DFT results

[HSE06+D3(BJ)//r²SCAN+rVV10] lone germanium adatom on a hexagonal BN monolayer (remark: not checked against measurements): adsorption energy from the free atom (negative if bound) = -0.663 eV
[HSE06+D3(BJ)//r²SCAN+rVV10] N/1T-PtS2 monolayer (single adatom) (remark: not checked against measurements; the adatom is metastable, as it's lower once it enters or rearranges the surface): adsorption energy from the free atom (negative if bound) = -2.073 eV
[r²SCAN+rVV10] a single O adatom on Al(110) (remark: not checked against measurements): adsorption energy from the free atom (negative if bound) = -7.164 eV
[rev-vdW-DF2] a single Bi adatom on monolayer 1T-SnS2 (remark: the same calculation in r2SCAN+rVV10 missed its lab check on metal adatoms): adsorption energy from the free atom (negative if bound) = -1.690 eV
[PBEsol] isolated Ni_ad on Au(111) (biaxial tension, ε = 1.5%) (remark: the same calculation in r2SCAN+rVV10 missed its lab check on metal adatoms): adsorption energy from the free atom (negative if bound) = -3.622 eV
[RPBE] a single Cu adatom on Ag(111) under 3% of biaxial tension (remark: the same calculation in r2SCAN+rVV10 missed its lab check on metal adatoms): adsorption energy from the free atom (negative if bound) = -1.982 eV
[RPBE] lone V ad-atom on Ta(110) (remark: the same calculation in r2SCAN+rVV10 missed its lab check on metal adatoms): adsorption energy from the free atom (negative if bound) = -4.175 eV
[r²SCAN+rVV10] lone Co ad-atom on Nb(100) (remark: this method missed its lab check on metal adatoms): adsorption energy from the free atom (negative if bound) = -4.873 eV